crystal  space group  system  functional  result  measured
monoclinic ordered SnS0.5Se1.5  C2/m  -  SevenNet-0+D3(BJ) (machine-learned potential)  lowest ω_opt(Γ) (< 0 if imaginary) 22.92 1/cm  -
orthorhombic rubidium tantalate (RbTaO3)  Amm2  -  LDA  lowest ω_opt(Γ) (< 0 if imaginary) 42.08 1/cm  -
hexagonal Au6CSi2  P-62m  -  PET-OMat-S (machine-learned potential)  lowest ω_opt(Γ) (< 0 if imaginary) -40.71 1/cm  -
tetragonal Cr2Tl  I4/mmm  ε_[001] = +1.5%, uniaxial  r²SCAN  lowest ω_opt(Γ) (< 0 if imaginary) 119.3 1/cm  -
Hg3SSeTe  P3m1  -  GGA-PBEsol  lowest ω_opt(Γ) (< 0 if imaginary) 15.42 1/cm  -
trigonal KTlCl2  P-3m1  in the KTlBr2 lattice  GGA-PBEsol  lowest ω_opt(Γ) (< 0 if imaginary) 17.43 1/cm  -
VSnS4  P-3m1  -  vdW-DF  lowest ω_opt(Γ) (< 0 if imaginary) -170.7 1/cm  -
orthorhombic hafnium monosilicide (HfSi)  Cmmm  -  MACE-MPA-0 (machine-learned potential)  lowest ω_opt(Γ) (< 0 if imaginary) 30.09 1/cm  -
TaNb2Ru3  P4/mmm  -  GGA-PBE  lowest ω_opt(Γ) (< 0 if imaginary) -80.07 1/cm  -
hexagonal ZrMoS4  P-6m2  -0.8% equibiaxial strain in (0001)  PBE+D3(BJ)  lowest ω_opt(Γ) (< 0 if imaginary) 26.28 1/cm  -
Ge3N4  I-43d  -  GGA-PBEsol  lowest ω_opt(Γ) (< 0 if imaginary) 141.8 1/cm  -
In2AlGaSb2As2  Fmm2  -  MACE-MPA-0 (machine-learned potential)  lowest ω_opt(Γ) (< 0 if imaginary) 56.77 1/cm  -
cubic CaPd2  Fd-3m  in the BaPd2 lattice  GGA-PBEsol  lowest ω_opt(Γ) (< 0 if imaginary) 69.61 1/cm  -
rhombohedral ordered Sc0.5In0.5N  R-3m  -  GGA-PBEsol  lowest ω_opt(Γ) (< 0 if imaginary) 133.3 1/cm; direction-averaged optical dielectric constant 9.087  -
rock-salt tin(II) selenide  -  -2.4% equibiaxial strain in (110)  GGA-PBE  lowest ω_opt(Γ) (< 0 if imaginary) -33.53 1/cm  -
rhombohedral YAlN2  R-3m  -  GGA-PBE  lowest ω_opt(Γ) (< 0 if imaginary) 156.2 1/cm; direction-averaged optical dielectric constant 8.060  -
cubic SrNbO3  -  ε_[110] = -1.5%, uniaxial  LDA  lowest ω_opt(Γ) (< 0 if imaginary) 101.0 1/cm  -
monoclinic Co2GeS2Se  P21  -  PET-OMat-S (machine-learned potential)  lowest ω_opt(Γ) (< 0 if imaginary) 132.8 1/cm  -
orthorhombic ordered W0.75Mo0.25O3  Pmm2  -  GGA-PBEsol  lowest ω_opt(Γ) (< 0 if imaginary) -215.4 1/cm  -
monoclinic ZrHf5N6  C2/m  -  SevenNet-0 (machine-learned potential)  lowest ω_opt(Γ) (< 0 if imaginary) 80.58 1/cm  -
tetragonal barium titanium oxide  -  +1.5% biaxial (100) strain at constant perpendicular cell length  GGA-PBEsol  lowest ω_opt(Γ) (< 0 if imaginary) -188.5 1/cm; direction-averaged optical dielectric constant 6.124; long-wavelength refractive index n∞ averaged over polarisation directions 2.475  unstrained BaTiO3 (P4mm): electronic permittivity = 5.8 (from n squared), refractive index = 2.365 (at 546 nm)
Hf3ZrSe8  P-4m2  -  MACE-MPA-0 (machine-learned potential)  lowest ω_opt(Γ) (< 0 if imaginary) -37.62 1/cm  -
rhombohedral YbZnS2  R-3m  -  MACE-MPA-0 (machine-learned potential)  lowest ω_opt(Γ) (< 0 if imaginary) 31.59 1/cm  -
LaTaO4  P-4m2  on the lattice of YTaO4  r²SCAN  lowest ω_opt(Γ) (< 0 if imaginary) -178.8 1/cm  -